{"compound": "Zn2Mg2SeTe3", "space_group": "R3m", "system": "lattice fixed to that of Cd2Mg2SeTe3", "method": "HSE", "theoretical energy band gap [eV]": 2.0}